First-principles data

* Li2LaAlO4 (I-42m): GAM enthalpy of formation -2.37 eV atom⁻¹
* Pt2Rh3Al5 (P4/mmm): HSE06 (remark: doubtful: it includes the strain energy of another functional's geometry) enthalpy of formation -1.23 eV atom⁻¹
* TaWRu (Amm2): PBEsol density of states within about 0.2 eV of the Fermi energy 0.821 states/eV per atom, G_Hill 112.4 GPa, VRH Young's modulus 296.9 GPa, Drude plasma energy ħω_p averaged over directions 4.322 eV, orientation-averaged ρλ product 9.811 10⁻¹⁶ Ω m², Poisson's ratio ν_H in the Hill approximation 0.321
* Be6S5O (P31m), ε_biax = +0.8% in the (0001) plane: r2SCAN average volume per atom 13.1 Å3/atom
* Ca2BaTe3 (P-3m1), using the Ca2PbTe3 cell parameters: HSE06 calculated minimum direct band gap 2.901 eV
* LaYO2BrI (Imm2): r2SCAN+D3(BJ) crystal density 5.568 g/cm³, average nearest-neighbor distance 2.608 Å, lattice constant a 5.660 Å, b 5.673 Å, unit-cell parameter c 17.33 Å, mean interatomic distance between yttrium and its 4 nearest neighbouring atoms 2.231 Å
* VWAuPt (Pmmm): HSE06 density of states within about 0.2 eV of the Fermi energy 0.642 states/eV per atom, average Fermi velocity 3.997 10⁵ m/s, G_Hill 114.3 GPa, VRH Young's modulus 299.7 GPa, Poisson's ratio ν_H in the Hill approximation 0.310, longitudinal sound speed in the polycrystalline material 4.896 km s⁻¹
* ScSeCl (Pmmn): rVV10 bulk modulus K 32 GPa
* Ti3Si5C8 (P3m1): AK13 conduction-band effective mass 0.50 mₑ
* CoAlSi (P4/nmm): r2SCAN density of states within about 0.4 eV of the Fermi energy 0.486 states/eV per atom, maximum zone-centre phonon frequency ω_max of the modelled cell 466.0 cm^-1
* Hf3Sb2 (R-3m): r2SCAN density of states within about 0.2 eV of the Fermi energy 0.712 states/eV per atom
* InAl3N3As (P3m1): r2SCAN+D4 density of states within about 0.2 eV of the Fermi energy 0.103 states/eV per atom
* Ti3Co (Immm), shear strain of +4.5% between the [100] and [001] directions: HSE06 minimum optical phonon frequency ω_min at the Γ point (imaginary modes negative) 155.3 cm^-1
* WGe (P4/nmm): LDA density of states within about 0.2 eV of the Fermi energy 0.202 states/eV per atom, average Fermi velocity 4.590 10⁵ m/s
* Sr2GeO4 (I4/mmm), biaxially strained by +2% in the (001) plane, cell otherwise fixed: r2SCAN strain energy per atom 9.050 meV per atom, average in-plane normal stress (+ tensile, − compressive) 5.281 GPa
* ZrSe2 (R-3m), ε_biax = +1.5% in the (0001) plane: LDA average volume per atom 25.2 Å3/atom